Calculations on a neutral Al antisite on the B site (Al_B) in Al3BN4 [P-42m] (under +2.4% of biaxial strain in the (001) plane, 32-atom cell, from the pure elements) with MACE-MPA-0+D3(BJ) (machine-learned potential) yield a formation energy of -2.0 eV.

Calculations on a neutral Ge-site vacancy (V_Ge) (site 1 of 2) in ordered Ge0.75Si0.25O2 [P2/m] (48-atom cell, from the pure elements) with PET-OMat-S (machine-learned potential) yield a formation energy of 10.9 eV.

With GGA-PBE, we obtain for a neutral H interstitial defect (H_i) in AlB2-type hafnium diboride [P6/mmm] (24-atom cell, Hf-rich) (remark: doubtful: it includes the strain energy of another functional's geometry) a formation energy of 1.8 eV.

With GGA-PBE, we obtain for a neutral lattice vacancy (V_Si) (site 2 of 4) in elemental silicon (Si) [C2/m] (48-atom cell, from the pure elements) (remark: doubtful) a formation energy of 3.6 eV.

Calculations on a neutral Ba-site vacancy (V_Ba) in Ba2TiTaO6 (barium titanium tantalum oxide) [P4/mmm] (30-atom cell, from the pure elements) with GGA-PBEsol yield a formation energy of 3.4 eV.

Calculations on a neutral Ga antisite on the P site (Ga_P) (next to 1 Al and 3 Ga) in ordered Ga0.5Al0.5P [R3m] (28-atom cell, from the pure elements) with GGA-PBE yield a formation energy of 3.0 eV.

Calculations on a neutral O-site vacancy (V_O) in Y2BiO2 (yttrium bismuth oxide) [I4/mmm] (25-atom cell, from the pure elements) with SevenNet-0 (machine-learned potential) yield a formation energy of 5.6 eV.

Calculations on a neutral B interstitial in Ni2In3 [P-3m1] (30-atom cell, In-rich) with GGA-PBE yield a formation energy of 2.5 eV.

With PET-MAD-S 1.6 (machine-learned potential), we obtain for a neutral C-site vacancy (V_C) (site 1 of 2) in epsilon-tungsten semicarbide (27-atom cell, C-rich) a formation energy of 1.0 eV.

With PBEsol+D3(BJ), we obtain for a neutral Ga vacancy (site 2 of 3) in GaAlAs2 [P1] (24-atom cell, from the pure elements) (remark: doubtful: it includes the strain energy of another functional's geometry) a formation energy of 3.3 eV.

Calculations on a neutral As-site vacancy (V_As) in ordered InSb0.75As0.25 [P-43m] (32-atom cell, from the pure elements) with PET-OMat-S (machine-learned potential) yield a formation energy of 2.3 eV.

With r2SCAN+D3(BJ), we obtain for a neutral La-site vacancy (V_La) in LaSbTe [P4/nmm] (24-atom cell, from the pure elements) (remark: doubtful: it includes the strain energy of another functional's geometry) a formation energy of 6.9 eV.

With PBE+D3(BJ), we obtain for a neutral Pb antisite on the Hg site (Pb_Hg) in HgPbSTe [R3m] (32-atom cell, from the pure elements) (remark: doubtful: it includes the strain energy of another functional's geometry) a formation energy of -0.1 eV.

With PET-OMAD-S (machine-learned potential), we obtain for a neutral Al-site vacancy (V_Al) (next to 8 Al and 4 Ti) in Ti4Nb3Al9 intermetallic [P4/mmm] (32-atom cell, from the pure elements) a formation energy of 1.5 eV.

Calculations on a neutral Sc-site vacancy (V_Sc) in InScS3 (indium scandium sulfide) [P63/mmc] (30-atom cell, from the pure elements) with SevenNet-0 (machine-learned potential) yield a formation energy of 6.7 eV.

Calculations on a neutral O-site vacancy (V_O) (site 2 of 2) in Y4AsO4Cl [P2/m] (30-atom cell, from the pure elements) with r²SCAN (remark: doubtful: it includes the strain energy of another functional's geometry) yield a formation energy of 6.8 eV.

With r²SCAN, we obtain for a neutral C-site vacancy (V_C) in Ta4GeC3 [P-43m] (64-atom cell, from the pure elements) a formation energy of 2.2 eV.

Calculations on a neutral O-site vacancy (V_O) (4-fold site) in indium digermanate (In2Ge2O7) [Fd-3m] (44-atom cell, from the pure elements) with MACE-MPA-0+D3(BJ) (machine-learned potential) yield a formation energy of 4.8 eV.

Calculations on a neutral Au antisite on the Li site (Au_Li) (next to 8 Li) in Li3Au intermetallic [Fm-3m] (32-atom cell, Au-rich) with GGA-PBEsol (remark: doubtful) yield a formation energy of -1.2 eV.

With MACE-MPA-0 (machine-learned potential), we obtain for a neutral B-site vacancy (V_B) in AlB2-type yttrium diboride (24-atom cell, Y-rich) a formation energy of 1.5 eV.

Calculations on a neutral O-site vacancy (V_O) (site 2 of 6) in β′-molybdic oxide (32-atom cell, Mo-rich) with AM05 (remark: doubtful: it includes the strain energy of another functional's geometry) yield a formation energy of 0.8 eV.

With GGA-PBE, we obtain for a neutral Sn-site vacancy (V_Sn) in SnPbSTe [R3m] (28-atom cell, from the pure elements) a formation energy of 1.4 eV.

Calculations on a neutral Pt-site vacancy (V_Pt) in L11 CuPt [R-3m] (32-atom cell, Cu-rich) with PET-OMat-S (machine-learned potential) yield a formation energy of 1.6 eV.

With revTPSS, we obtain for a neutral W-site vacancy (V_W) in MoW2N3 (molybdenum tungsten nitride) [R32] (24-atom cell, from the pure elements) (remark: doubtful: it includes the strain energy of another functional's geometry) a formation energy of -1.7 eV.

Calculations on a neutral C antisite on the Ge site (C_Ge) (site 2 of 2) in Si3CGe2 [P3m1] (24-atom cell, from the pure elements) with SevenNet-l3i5 (machine-learned potential) yield a formation energy of -0.1 eV.

With GGA-PBE, we obtain for a neutral Sn-site vacancy (V_Sn) (site 1 of 2) in ordered Sn0.25Ge0.375Si0.375 [Pm] (32-atom cell, from the pure elements) (remark: doubtful) a formation energy of 1.9 eV.

With GGA-PBE, we obtain for a neutral Pt self-interstitial (Pt_i) in PtSeTe [P3m1] (27-atom cell, from the pure elements) (remark: doubtful: it includes the strain energy of another functional's geometry) a formation energy of 2.2 eV.

Calculations on a neutral Mg-on-In antisite in MgCdIn4O8 [F-43m] (28-atom cell, from the pure elements) with GGA-PBEsol yield a formation energy of -0.2 eV.

Calculations on a neutral S antisite on the Se site (S_Se) (site 3 of 3) in ordered PtSSe0.75Te0.25 [P1] (24-atom cell, from the pure elements) with SevenNet-l3i5 (machine-learned potential) (remark: doubtful: it includes the strain energy of another functional's geometry) yield a formation energy of 0.1 eV.

Calculations on a neutral Ir vacancy in IrSi [P213] (32-atom cell, Ir-rich) with PET-OMAD-S+D3(BJ) (machine-learned potential) yield a formation energy of 1.5 eV.

With LDA, we obtain for a neutral Zn-site vacancy (V_Zn) (site 1 of 4) in ordered Cd0.2Zn0.8S0.8Se0.2 [Cm] (30-atom cell, from the pure elements) (remark: doubtful: it includes the strain energy of another functional's geometry) a formation energy of 3.5 eV.

With RPBE, we obtain for a neutral Al antisite on the Ti site (Al_Ti) (site 1 of 2) in ordered Ti2In0.5Al0.5C [P-6m2] (32-atom cell, from the pure elements) (remark: doubtful: it includes the strain energy of another functional's geometry) a formation energy of 1.8 eV.